Q: What does HSE06 hybrid DFT give for a (101)-oriented surface of tetragonal IrNiCu4 (space group P4/mmm, no. 123) (10.1 Å film)?
A: The density of states within about 0.2 eV of the Fermi level is 0.470 states/eV per atom.

Task: estimate the r²SCAN+D3(BJ) result for a two-dimensional (2D) nanosheet of monoclinic PtTa2S2Se4 (space group C2/m, no. 12) (2 layers).
Answer: density of states within about 0.2 eV of the Fermi level 0.143 states/eV per atom

Q: What does HSE06 hybrid DFT give for a (001)-oriented surface of monoclinic Ni3In4 (space group C2/m, no. 12) (4.9 Å film) (remark: doubtful: the average over energy may be far from the value at the Fermi level itself, and can even change the other way)?
A: The density of states within about 0.2 eV of the Fermi level is 0.443 states/eV per atom.

Task: estimate the PBEsol+SOC result for a (100)-oriented surface of orthorhombic TaFeSi (space group Pnma, no. 62) (6.1 Å film) (remark: doubtful: the result may owe much to the strain of another method's geometry).
Answer: density of states within about 0.2 eV of the Fermi level 1.059 states/eV per atom, largest spin moment on one atom 2.104 μB and largest orbital moment on one atom, in size 0.083 μB

Task: estimate the DFT (PBEsol) result for the (100) surface of BaMg2Ga6 (space group Immm) (4.3 Å film).
Answer: density of states within about 0.2 eV of the Fermi level 0.344 states/eV per atom

Task: estimate the DFT-LDA result for a thin film exposing the (101) face of HfTiSi (about 10 Å thick (on the ordered crystal's own axes), with Ta for the outermost Ti).
Answer: density of states within about 0.2 eV of the Fermi level 0.971 states/eV per atom

Q: What does r²SCAN+rVV10 give for the (100) surface of La2NiAl4Ge2 (space group I4/mmm) (8.5 Å film)?
A: The density of states within about 0.2 eV of the Fermi level is 0.471 states/eV per atom.

Q: What does r²SCAN+D3(BJ) give for a two-dimensional (2D) nanosheet of rhombohedral InBi2Te4 (space group R-3m, no. 166) (1 layer)?
A: The density of states within about 0.2 eV of the Fermi level is 0.474 states/eV per atom.